Compound	Space group	Case	Theory	Calculated smallest direct gap [eV]	measured
Sb2O2Se	I4/mmm	-	hybrid DFT (HSE06)	1.612	-
Y2S3	R-3	on the lattice of Sc2S3	WC	2.164	unstrained Y2S3 (monoclinic, P21/m): band gap = 2.58 eV
ordered Ga0.4Al0.6As	R3m, no. 160	at 4 GPa	hybrid DFT (HSE06)	2.315	-
BiSb3S4Te2	Cm, no. 8	-2% uniaxial strain along [010]	rVV10	0.561	-